compound & case & method & remark & segregation energy from the film's middle (negative if favorable) [eV per La] \\
\hline
unsupported (100) nanosheet comprising 6 cationic layers of orthorhombic Pca21-HfO2 & polar axis along c, 1×2 supercell, clean surfaces, 2 La substituting for Hf in the outermost cation layer, 1 O vacancy, both per 51 Å² supercell & one-shot HSE06 on r²SCAN+rVV10 orbitals and geometries & the same calculation in r2SCAN+rVV10 missed its lab check; the doped film is only metastable; the doped film is only metastable with the dopants in the middle & -1.381 \\
free-standing (101) slab of tetragonal (P42/nmc) Hf0.5Zr0.5O2 with 6 cation layers & indexed on a 3.6 × 3.6 × 5.2 Å cell, Hf and Zr in alternate planes, bare, doped with 1 La for Hf and 1 interstitial H per 45 Å² cell, dopants in the second cation layer & LDA on r²SCAN+rVV10 geometries & the same calculation in r2SCAN+rVV10 missed its lab check; the doped film is only metastable; the doped film is only metastable with the dopants in the middle & -0.555 \\
free-standing (101) slab of tetragonal (P42/nmc) ZrO2 with 6 cation layers & planes indexed in a 3.6 Å × 3.6 Å × 5.2 Å cell, no surface passivation, 2 substitutional La (Zr site, 2nd cation layer) and 1 vacant O site per 45 Å² cell & r²SCAN+rVV10 & this method missed its lab check; the doped film is only metastable; the doped film is only metastable with the dopants in the middle & -0.414 \\